## Ti8Si7Ge (No. 12), Ga replacing Si (site 3 of 4), on 1 of 14 sublattice sites
DFT-LDA results
density of states within about 0.4 eV of the Fermi level: 0.602 states/eV per atom

## SrGa2 (P6/mmm)
r²SCAN results
density of states within about 0.4 eV of the Fermi level: 0.378 states/eV per atom